Calculated properties

With transition-state theory on r2SCAN+rVV10, we obtain for (1,3-cyclohexadiene)(p-cymene)ruthenium adsorbed on a full inhibitor layer of acetic acid (bound by AcOH + NH2* → C2H3O2* + NH3; 4.3 per nm²) on a-Si3N4 with an areal density of 4.3 per nm² for NH2 and 4.3 per nm² for NH (lateral cell area: 1.16 nm²) (remark: not checked against measurements; one patch of a glass that a learned potential made; the slab has a lower form; with estimated vibrations) a Arrhenius activation energy of molecular desorption (250 °C) of 0.84 eV, a log10 of the prefactor of molecular desorption in s⁻¹ (250 °C) of 18.9, a log10 of the rate constant of molecular desorption in s⁻¹ (150 °C) of 8.9, a log10 of the rate constant of molecular desorption in s⁻¹ (250 °C) of 10.9 and a log10 of the rate constant of molecular desorption in s⁻¹ (350 °C) of 12.1.
Calculations on the band of the antisymmetric C-H stretch of CH3 bonded to C (2 modes per cell) at the reacting site after the step O-H* + Si(nPr)(OMe)3 → O-Si(nPr)(OMe)2* + MeOH on α-cristobalite SiO2(101) surface with 4.9 single silanol groups per nm² (lateral cell size 1.6 nm²) with PBEsol (remark: the product may have lower forms) yield a mean length of the stretching bonds of 1.104 Å.
With transition-state theory on RPBE//r2SCAN+rVV10, we obtain for the reaction SiH2Cl2(g) → SiH2Cl* + Cl* (dissociative adsorption) at the two atoms of one dimer (bare Si and bare Si) on hydrogen-covered Si(001)-(2×1) surface, apart from the reaction site, with one phosphorus atom in the nearest equivalent top-layer site that has no bond to the reaction site (no H on P, 2.36 nm² surface cell) (remark: r2SCAN+rVV10 missed its lab check on barriers) a log10 of the rate of crossing the barrier in s⁻¹ (from the gas at 1 Torr, per free site, 400 °C) of -0.8, a log10 of the rate of crossing the barrier in s⁻¹ (from the gas at 1 Torr, per free site, 600 °C) of -0.3, a log10 of the rate of crossing the barrier in s⁻¹ (from the gas at 1 Torr, per free site, 800 °C) of 0.1 and a log10 of the rate of crossing the barrier in s⁻¹ (from the gas at 1 Torr, per free site, 1000 °C) of 0.4.
Calculations on a single Mo adatom on Cu(100) with Pt in a quarter of its top layer with transition-state theory on PBEsol with r2SCAN+rVV10's prefactor (remark: not checked against measurements; functionals disagree on its spin; the added element's arrangement is assumed; the prefactor is assumed, and may be tenfold off) yield a rate per path of exchange with a surface atom (25 °C) of 38000 s⁻¹, a rate per path of exchange with a surface atom (100 °C) of 1.5e+06 s⁻¹, a rate per path of exchange with a surface atom (250 °C) of 9.3e+07 s⁻¹ and a rate per path of exchange with a surface atom (400 °C) of 9.4e+08 s⁻¹.
With DD-PBE0, we obtain for H interstitial in amorphous In-Ga-Zn-O (In:Ga:Zn = 1:1:4) (averaged over samples, E_F at the CBM, relative to ½H2) (remark: a learned potential made the glass; not checked against measurements) a formation energy at the most stable site (charge +1) of -0.62 eV and a formation energy at the most stable site (charge -1, counting only the hydride at -1) of 0.19 eV.
With r2SCAN+rVV10, we obtain for a rearranged hydroxyl-terminated (OH) hexagonal La2O3(0001) slab in which F atoms replace 7.5 OH groups per nm² (lateral cell area of 1.20 nm²) (remark: from a provisional projection) a mean ICOHP of the intact back bonds to O before the modification (surface La bonded to 2 F of the added atoms) of -3.32 eV and a mean ICOHP of the intact back bonds to O after the modification (surface La bonded to 2 F of the added atoms) of -3.35 eV.
With RPBE//r2SCAN+rVV10, we obtain for the removal of one surface atom as MoO2Cl2(g) on Mo(110)-(2×1)-O (0.5 ML, threefold hollow sites) after adsorption of 7.2 Cl atoms/nm² (lateral cell area of 1.12 nm²) (remark: not checked against measurements; a rebuilt layer, which a real surface needn't reach; an upper bound) a removal energy (at the easiest site found, with any ligands taken from the surface) of -0.42 eV.
Calculations on the recoil ejection of SiCl from the surface of bare buckled-dimer Si(100)-p(2×2) + Cl (3.4 nm⁻²) (SiCl with 3 Si-Si bonds to the surface given 9.252 eV of translational energy straight out along the normal, its Si starting 1.94 Å under the highest atom, single run in a 1.18 nm² cell at 0 K) with r2SCAN molecular dynamics yield a largest displacement in the slab (as the SiCl comes clear) of 1.08 Å.